harmonic transition-state theory on r2SCAN+rVV10//rev-vdW-DF2 run on CO2(a) → CO(a) + O(a) on the Ru(10-15) facet (remark: the same calculation in rev-vdW-DF2 missed its lab check on barriers) finished: lg(k_fwd/s⁻¹) at 200 °C = 6.8, lg(k_fwd/s⁻¹) at 300 °C = 7.9, lg(k_fwd/s⁻¹) at 400 °C = 8.7, base-10 logarithm of the per-site reverse rate constant in s⁻¹ at 300 °C and unit coverages = -1.2, log10 γ at 300 °C, γ = reaction probability per gas-surface collision = 0.0
harmonic transition-state theory on r2SCAN+rVV10//rev-vdW-DF2 run on reaction Al(C2H5)2(hfac)* → Al(C2H5)2* + hfac* on Al-terminated θ-CuAl2(001), hfac: hexafluoroacetylacetonate (remark: the same calculation in rev-vdW-DF2 missed its lab check on barriers; the barrier may be too low, as DFT didn't follow the whole path; DFT didn't follow the whole path) finished: lg(k_fwd/s⁻¹) at 200 °C = 0.9, lg(k_fwd/s⁻¹) at 300 °C = 3.2, lg(k_fwd/s⁻¹) at 400 °C = 4.8, log10 γ at 300 °C, γ = reaction probability per gas-surface collision = 0.0
harmonic transition-state theory on optB88-vdW//rev-vdW-DF2 run on reaction AlH3I* + Cu* → AlH2I* + CuH* on Cu(111) (remark: the same calculation in rev-vdW-DF2 missed its lab check on barriers; a bond is so stretched that an adsorbate may be little more than its pieces) finished: log10(k_f/s⁻¹) at 200 °C, per site at unit coverages = 11.5, log10(k_f/s⁻¹) at 300 °C, per site at unit coverages = 11.8, log10(k_f/s⁻¹) at 400 °C, per site at unit coverages = 12.0
harmonic transition-state theory on RPBE//rev-vdW-DF2 run on dissociation of adsorbed SiCl2OCH3 into adsorbed CH3O and SiCl2 on the Si-terminated TaSi2(10-12) surface finished: lg(k_fwd/s⁻¹) at 200 °C = 9.5, lg(k_fwd/s⁻¹) at 300 °C = 10.1, lg(k_fwd/s⁻¹) at 400 °C = 10.6, base-10 logarithm of the per-site reverse rate constant in s⁻¹ at 300 °C and unit coverages = 12.7
harmonic transition-state theory on rev-vdW-DF2 run on W(110): cyclo[CH2CH2CH2CH2CH2CH2]* → cyclo[CH2CH2CH2CH2CH2CH]* + H* (remark: this method missed its lab check on barriers) finished: lg(k_fwd/s⁻¹) at 200 °C = 6.8, lg(k_fwd/s⁻¹) at 300 °C = 7.8, lg(k_fwd/s⁻¹) at 400 °C = 8.5, base-10 logarithm of the per-site reverse rate constant in s⁻¹ at 300 °C and unit coverages = 4.3, log10 γ at 300 °C, γ = reaction probability per gas-surface collision = -1.9
harmonic transition-state theory on r2SCAN+rVV10//rev-vdW-DF2 run on the reaction CH2CHCHCH2O* → CH2CHCHCHO* + H* on Rh(211) (remark: the same calculation in rev-vdW-DF2 missed its lab check on barriers; the slab's lower magnetic state isn't used) finished: lg(k_fwd/s⁻¹) at 200 °C = 9.6, lg(k_fwd/s⁻¹) at 300 °C = 10.2, lg(k_fwd/s⁻¹) at 400 °C = 10.6, base-10 logarithm of the per-site reverse rate constant in s⁻¹ at 300 °C and unit coverages = 1.0
harmonic transition-state theory on optB88-vdW//rev-vdW-DF2 run on step in which adsorbed Ni(CH2CHCH2)2 and adsorbed H react to give adsorbed Ni(CH2CHCH2) and adsorbed CH3CHCH2 on Al/Ni-terminated NiAl(110) (remark: the same calculation in rev-vdW-DF2 missed its lab check on barriers) finished: log10(k_f/s⁻¹) at 200 °C, per site at unit coverages = 7.6, log10(k_f/s⁻¹) at 300 °C, per site at unit coverages = 8.8, log10(k_f/s⁻¹) at 400 °C, per site at unit coverages = 9.6, base-10 logarithm of the per-site reverse rate constant in s⁻¹ at 300 °C and unit coverages = 2.4
harmonic transition-state theory on optB88-vdW//rev-vdW-DF2 run on formation of surface-bound ethylcyclopentadienyl and SiI2 from adsorbed cyclo[C(CH2CH3)(SiI2)CHCHCHCH] on the Si termination of CoSi2(111) (remark: the same calculation in rev-vdW-DF2 missed its lab check on barriers) finished: lg(k_fwd/s⁻¹) at 200 °C = 6.1, lg(k_fwd/s⁻¹) at 300 °C = 7.3, lg(k_fwd/s⁻¹) at 400 °C = 8.1, base-10 logarithm of the per-site reverse rate constant in s⁻¹ at 300 °C and unit coverages = 4.0
harmonic transition-state theory on rev-vdW-DF2 run on the reaction Sc(Me-amd)* → Sc(CH3NC(CH3)NCH2)* + H* on Sc/Si-terminated ScSi(010) (axes c < a < b), Me-amd: N,N'-dimethylacetamidinate (remark: this method missed its lab check on barriers; the program warned about an electronic state; the barrier may be too low, as DFT didn't follow the whole path) finished: lg(k_fwd/s⁻¹) at 200 °C = 3.6, lg(k_fwd/s⁻¹) at 300 °C = 5.2, lg(k_fwd/s⁻¹) at 400 °C = 6.3
harmonic transition-state theory on rev-vdW-DF2 run on CHOH(a) → CH(a) + OH(a) on the cobalt (0001) surface (remark: this method missed its lab check on barriers) finished: lg(k_fwd/s⁻¹) at 200 °C = 6.9, lg(k_fwd/s⁻¹) at 300 °C = 8.0, lg(k_fwd/s⁻¹) at 400 °C = 8.8, base-10 logarithm of the per-site reverse rate constant in s⁻¹ at 300 °C and unit coverages = -0.6
harmonic transition-state theory on optB88-vdW//rev-vdW-DF2 run on the reaction CCHCHCHCCHO* → CCHCHCHC* + HCO* on Ir(211) (remark: the same calculation in rev-vdW-DF2 missed its lab check on barriers) finished: lg(k_fwd/s⁻¹) at 200 °C = 7.8, lg(k_fwd/s⁻¹) at 300 °C = 8.8, lg(k_fwd/s⁻¹) at 400 °C = 9.6, base-10 logarithm of the per-site reverse rate constant in s⁻¹ at 300 °C and unit coverages = 2.4
harmonic transition-state theory on rev-vdW-DF2 run on CH3CCH(a) → CH2CCH(a) + H(a) on the Mo(110) facet (remark: this method missed its lab check on barriers) finished: lg(k_fwd/s⁻¹) at 200 °C = 7.2, lg(k_fwd/s⁻¹) at 300 °C = 8.2, lg(k_fwd/s⁻¹) at 400 °C = 8.9, base-10 logarithm of the per-site reverse rate constant in s⁻¹ at 300 °C and unit coverages = 8.3, log10 γ at 300 °C, γ = reaction probability per gas-surface collision = 0.0